DFT results

EAM (force field) gives Co$_2$Ni$_3$Pd$_3$ in P2/m (+1% uniaxial strain along [010]) an energy relative to the unstrained cell of 0.518 meV/atom and a uniaxial stress, positive in tension of 1.284 GPa.